1. MoC in P-6m2, No. 187, Ga substitutional on C (Ga_{C}): DFT-r2SCAN (remark: not checked against measurements) defect formation energy of dissolved Ga, carbon chemical potential from diamond, Ga from its bulk 4.93 eV
2. *SiHC(CH3)(NCH3)2 → *SiC(CH3)(NCH3)2 + *H over Ni(111): optB88-vdW//rev-vdW-DF2 (remark: not checked against measurements) ΔE_rxn (species adsorbed separately) -0.10 eV
3. subsurface interstitial P under the Al/Ru-terminated RuAl(110) surface, 1.3 P atoms/nm², most stable site 2.15 to 4.3 Å deep: rev-vdW-DF2 (remark: a host atom moved far off its site; metastable, as a structure with a displaced host atom lies lower) maximum host-atom displacement Δr_max 1.31 angstrom, strain energy in the host matrix 3.27 eV
4. gaseous AuBr3, name: gold tribromide: G0W0@ωB97X-D3(BJ)//ωB97X-D3(BJ) (remark: not checked against measurements) ionisation energy of occupied level 7, counted from the highest, degenerate levels grouped 12.0 eV, ionisation energy of occupied level 8, counted from the highest, degenerate levels grouped 12.6 eV, ionisation energy of occupied level 9, counted from the highest, degenerate levels grouped 14.3 eV, ionisation energy of occupied level 10, counted from the highest, degenerate levels grouped 14.9 eV, ionisation energy of occupied level 11, counted from the highest, degenerate levels grouped 15.2 eV, ionisation energy of occupied level 12, counted from the highest, degenerate levels grouped 15.2 eV
5. aqueous-phase hydrolysis of the Ti-O linkage by water in the Ti(OH)F2-OTi(OH)3 cluster representing TiO2, 3 extra explicit H2O, pure water, hydrolysis reaction: LC-ωPBE-D3(BJ)/SMD//B3LYP-D4 (remark: this method missed its lab check; the change with temperature is unreliable; the metal has fewer neighbors than in many solids, so may react far more easily than its film; the metal may hold too few waters; ωB97M-V's barriers on metals are below measured ones; forms with a further bridge, which can be much lower, were left out) log10 of the per-bond transition state theory rate in s⁻¹ at 80 °C in pure H2O 8.0, log10 of the per-bond transition state theory rate in s⁻¹ at 160 °C in pure H2O 7.9
6. homogeneous gas-phase protolytic reaction between GeCl2(OH)2 and H2O producing GeCl(OH)3 and HCl: r²SCAN-D4//ωB97X-D3(BJ) (remark: the same calculation in ωB97M-V missed its lab check on activation energies; part of the path wasn't followed, so the barrier may be higher) activation enthalpy at 298 K relative to the separated reactants on the singlet surface 36.4 kJ/mol
7. amorphous multicomponent oxide with In, Ga and Zn cations in a mole ratio of 2:3:1, Ga atom (bonded to 4 O at 1.81 to 1.89 Å), quenched, defect-free, sample ID 5: r²SCAN with semicore states (remark: such values missed their lab check; a learned potential made the glass; the sign means little, as η is near 1) ⁷¹Ga C_Q 22.9 MHz
8. N on O's site near the interface of amorphous HfO2 on amorphous InGaZn4O7, 6.5 Å into the amorphous InGaZn4O7 from interface 2, at a site bonded to 1 Ga + 1 In + 2 Zn: TASK (remark: one site in one model; shallow levels aren't counted; includes a wider rearrangement of the stack; a more oxidized form may be more stable) most stable defect charge state with the Fermi energy at the amorphous InGaZn4O7 valence-band edge 5 e, charge state of lowest formation energy at the conduction band minimum of amorphous InGaZn4O7 -1 e
9. amorphous multicomponent oxide with In, Ga and Zn cations in a mole ratio of 4:1:1, Ga atom (bonded to 4 O; 3.90 Å from the defect) at an O vacancy (charge +2; the missing O was bonded to 4 In; nearest metals In at 2.0 Å, In at 2.6 Å, In at 2.6 Å, In at 2.7 Å and In at 3.6 Å): HSE06 on r²SCAN geometries (remark: such values missed their lab check; a learned potential made the glass; includes a lasting rearrangement of the glass) ⁷¹Ga C_Q 7.7 MHz
10. clean Si(001)-2x1, reaction SnH4(g) → SnH3* + H* (dissociative adsorption) at the two atoms of one dimer (bare Si and bare Si), cell cross-section 2.36 nm² parallel to the surface: HSE06-D3(BJ)//r²SCAN+rVV10 (remark: r2SCAN+rVV10 missed its lab check on barriers; a barrierless path may exist) barrier height referenced to the adsorbed state 0.10 eV, overall reaction barrier, maximum energy rise from any state to a subsequent state 0.10 eV
11. Ti in P63/mmc, No. 194, free-standing (0001) slab, 0.46 nm thick,, 2-layer slab at 300 K, current in the [1-100] direction: DFT-r2SCAN (remark: not checked against measurements; magnetic here, unlike the bulk, perhaps spuriously) G_ball/W 2.52 G₀/nm, specific ballistic conductance Gb/A 0.420 ×10¹⁵ S/m², ratio of ballistic conductance per cross-sectional area to that of the bulk 0.707, σ/σ_bulk in the constant relaxation time approximation with τ = τ_bulk 0.651, fraction of the ballistic conductance carried by the more conductive spin channel 50 %
12. pristine Ir(111) slab, band of the symmetric Ir-O stretch of OH bonded to two Ir (one mode per cell) at the reacting site before the step OH* → O* + H* (earlier: OH is adsorbed alone), cell covering 1.0 square nanometres: r²SCAN+rVV10 average length of the stretching bonds 2.142 angstrom, bond-parallel Cartesian force constant k∥ between the two bonded atoms 4.9 eV/Å²
13. the aqueous cleavage of the Ti-O bond of Ti(OH)3-OTi(OH)3 (a cluster model of TiO2) by HF, 6 further explicit waters, etchant at 1 mol/L, a path on which the metal first binds the new group: B3LYP-D4/C-PCM (remark: this method missed its lab check; the metal has fewer neighbors than in many solids, so may react far more easily than its film; the metal may hold too few waters; ωB97M-V's barriers on metals are below measured ones; forms with a further bridge, which can be much lower, were left out) free-energy increase ΔG at 25 °C between the two states identified by ωB97M-V as setting the barrier 40.8 kJ/mol
14. gaseous TeO2Cl, name: chlorodioxotellurium: binary-encounter-Bethe (BEB) theory on G0W0 levels//ωB97X-D3(BJ) (remark: not checked against measurements) Maxwellian electron-impact ionization rate coefficient at Te = 2 eV 1.6e-16 m³/s, Maxwellian electron-impact ionization rate coefficient at Te = 3 eV 1.6e-15 m³/s, Maxwellian electron-impact ionization rate coefficient at Te = 5 eV 1.2e-14 m³/s, Maxwellian electron-impact ionization rate coefficient at Te = 10 eV 6.8e-14 m³/s
15. H-covered (110) surface of diamond, reaction SiH3(g) + H* → SiH4(g) (abstraction by a radical) at a surface C atom, cell cross-section 1.07 nm² parallel to the surface: HSE06-D3(BJ)//r²SCAN+rVV10 with a ωB97M-V cluster correction (remark: not checked against measurements) E_ads of the unreacted molecule (negative = bound) -0.25 eV, E(separated products) − E(separated reactants) 0.26 eV, E(adsorbed products) − E(separated reactants), before desorption -0.04 eV, E_des (product) 0.30 eV
16. ZnTe in F-43m, No. 216, complex of a Te vacancy defect and a N substitutional on Te (Vac_{Te}–N_{Te}), charge +1, Cs symmetry, local vibrational mode: the 3rd highest of 6 found about its light atoms, mainly a stretch of Zn-N: HSE06 at r²SCAN's lattice (remark: the structure may be metastable in r2SCAN; further local modes may be missing) vibrational wavenumber in the harmonic approximation using a cell with 64 sites and a single k point 485 cm^-1
17. amorphous multicomponent oxide with In, Ga and Zn cations in a mole ratio of 5:1:6, Zn atom (bonded to 4 O; 2.45 Å from the defect) at interstitial H (charge -1; as a hydroxyl; nearest metals Zn at 2.4 Å, In at 2.4 Å, Zn at 2.4 Å, In at 2.5 Å and Zn at 2.9 Å): DFT-r2SCAN (remark: not checked against measurements; a learned potential made the glass; the structure isn't a minimum in HSE06; it may ionize in a larger cell; metals trap two of the electrons, and in HSE06 such forms are almost never as stable as charge +1; without the cell's charged background, about 0.2 eV higher per unit of positive charge; with the core hole its sign may differ) initial-state Zn 1s core-level shift (CLS) from the mean Zn binding energy in the defect-free film -0.08 eV, Zn 1s binding energy shift in the initial-state approximation, relative to the same atom without the defect 0.30 eV
18. HfZrO4 in Pc, No. 7, Au substitutional on Hf (Au_{Hf}), polar orthorhombic phase, Hf and Zr in alternate (001) planes, charge -2, spin 1/2, about C1 symmetry, nucleus: Hf with 7 O at 2.05 to 2.26 Å, 3.68 Å from the atom with the most spin: r²SCAN on HSE06 geometries Voronoi spin population of the atom 0.003 electrons
19. α-cristobalite SiO2(101) with 4.9 single silanols per nm², O atom (in CoHO2; bonded to H and O) of the adsorbed product of the step O-Co(C5H5)* + H2O2 → O-Co(OOH)* + CpH (earlier: CoCp2 binds at O-H and loses Cp as CpH), coverage 0.61 per nm²: HSE06 ΔSCF on r²SCAN+rVV10 geometries (remark: its lab check passed, but had no case like this; the product may have lower forms) O 1s binding energy (referenced to the vacuum level of the adsorbate-free surface, calibrated to one measured line) 538.61 eV, O 1s binding energy shift relative to the substrate peak 0.66 eV
20. amorphous multicomponent oxide with In, Ga and Zn cations in a mole ratio of 1:1:2, In atom (neighbours O at 2.06, 2.12, 2.14 and 2.37 Å; nearest metal Zn at 2.80 Å; 1.93 Å from the defect) with the most spin in its sphere at an O vacancy with one H 3.1 Å away (charge 0; as H on metal; the missing O was bonded to 2 Ga and 1 Zn; the metals nearest to the vacant site are In at 1.9 Å, Zn at 2.2 Å, Ga at 2.7 Å, In at 3.0 Å and Ga at 3.1 Å): LAK on r²SCAN geometries (remark: a learned potential made the glass; it may ionize in a larger cell; this form is never the stable one in HSE06) s-projected atomic spin population (PAW sphere) 0.135 electrons, p spin population ρp inside the atom's PAW sphere 0.081 electrons, local d spin magnetization in the PAW sphere 0.004 electrons
21. gaseous IF5, name: iodine pentafluoride: G0W0@ωB97X-D3(BJ)//ωB97X-D3(BJ) (remark: not checked against measurements) ionisation energy of occupied level 8, counted from the highest, degenerate levels grouped 25.6 eV, ionisation energy of occupied level 9, counted from the highest, degenerate levels grouped 37.7 eV, ionisation energy of occupied level 10, counted from the highest, degenerate levels grouped 39.7 eV
22. H at the Σ5 (310)[001] symmetric tilt grain boundary in bcc W, at interstitial sites, 1.26 atoms nm⁻² of solute: PBEsol+SOC + Landauer transport (remark: the same calculation in r2SCAN missed its lab check on pure metals' clean boundaries; may not be converged) segregation-induced change in GB specific resistance -0.010 fΩ m², specific resistance (resistance × area) 1.23 fΩ m², mean electron reflection probability 49.8 %, Landauer conductance per unit cross-sectional area 0.4044 ×10¹⁵ S/m²
23. solid CoGa2(C5H10O2)2(tBu)4 (C5H10O2 has SMILES CC(C)(C[O-])C[O-]), molecular solid, space group P-1, 3 f.u. per primitive cell, ordered approximation to the disordered crystal: rev-vdW-DF2 mass per unit volume 1.322 g cm⁻³
24. bare a-Al2O3 surface, C atom (bonded to 3 H, and to Al of the surface) of intact adsorbed GaMe3, at a coverage of 0.90/nm²: r²SCAN ΔSCF on r²SCAN+rVV10 geometries (remark: not checked against measurements; one small patch, and a learned potential made the glass; partly dissociated, with a bond stretched by over 18%; at best metastable, as a reacted form is lower) C 1s core-electron binding energy shift (ΔCEBE) from C attached to 3 H and one Ga in gaseous Me3Ga 0.11 eV, ΔEIS(C 1s) vs. C bonded to 3 H and Ga in gaseous GaMe3 0.92 eV, relaxation part of the C 1s core-level binding-energy shift relative to C with 3 H and Ga neighbors in isolated gas-phase GaMe3 -0.81 eV